Calculated properties

Formula & Symmetry & Case & Theory & Remark & Result \\
\hline
tetragonal Y2Zn5Ga3 & P-4m2 & - & DFT (r2SCAN) & - & nearest neighbours (Zn–Ga) 2.39 Å; nearest neighbours (Zn–Zn) 2.48 Å; nearest neighbours (Ga–Ga) 2.56 Å; nearest neighbours (Y–Ga) 3.13 Å \\
monoclinic MgCoSi2O6 & C2/c & - & r2SCAN+U & - & mean spins with what they induce (Co) 3 μB \\
Tl2Au2UTe4 & C2/m & - & r2SCAN+rVV10 & - & energy above hull 12 meV/atom; cohesive energy 3.63 eV/atom; density 9.47 g/cm³; formation energy with spin-orbit coupling -0.439 eV/atom \\
orthorhombic K2EuMgSb2 & Pmc21 & - & r2SCAN+rVV10 & - & mean electron effective mass 0.52 m_e \\
monoclinic AuIn6Bi2 & P2/m & - & r2SCAN+rVV10 & - & colour CIELAB (L*) 86; colour CIELAB (a*) 1; colour CIELAB (b*) 0.00; colour CIELAB (C*) 1 \\
monoclinic Cs3Pm2HoS6 & C2/m & - & r2SCAN+rVV10 & 4f levels left out & computed least direct gap 2.67 eV \\
triclinic C11H24BrNO2 & P-1 & - & r2SCAN+rVV10 & - & elastic constant (C44) 5.3 GPa; elastic constant (C55) 4.2 GPa; elastic constant (C66) 7.1 GPa; elastic constant (C14) 0.5 GPa; elastic constant (C15) -1.0 GPa; elastic constant (C16) 2.3 GPa \\
monoclinic CaMgF4 & C2/c & - & DFT (r2SCAN) & - & field gradient Vzz (Ca) -1.64 ×10²¹ V/m²; field gradient's asymmetry (Ca) 0.47; quadrupole coupling size (Ca) 1.61 MHz; highest NQR line (Ca) 0.338 MHz; field gradient Vzz (Mg) -0.97 ×10²¹ V/m²; field gradient's asymmetry (Mg) 0.72 \\
trigonal ordered Cs1.5K0.5NaBi & P3m1 & - & r2SCAN+rVV10 & - & mean Bader charge (Cs) 0.60 e; mean Bader charge (K) 0.72 e; mean Bader charge (Na) 0.74 e; mean Bader charge (Bi) -2.01 e \\
tetragonal FeRh4Zn2Ge & P4/mmm & - & DFT (r2SCAN) & - & electrons per atom (filled shells, Fe 3d) 6.4; band centre from the Fermi level (filled shells, Fe 3d) -3.92 eV; electrons per atom (filled shells, Rh 4d) 8.6; band centre from the Fermi level (filled shells, Rh 4d) -2.80 eV; electrons per atom (filled shells, Zn 3d) 10; band centre from the Fermi level (filled shells, Zn 3d) -7.36 eV \\
rhombohedral SnSb2Te4 & R-3m & Mössbauer hyperfine parameters of 119Sn & r2SCAN+rVV10 & - & isomer shift against CaSnO3 or SnO2 (Sn) 3.44 mm/s; quadrupole splitting (Sn) -0.02 mm/s; field gradient Vzz (Sn) 0.27 ×10²¹ V/m²; field gradient's asymmetry (Sn) 0.00 \\
monoclinic Tb2CrN4 & P21/m & - & hybrid DFT (HSE06) & 4f levels left out & computed least direct gap 2.30 eV \\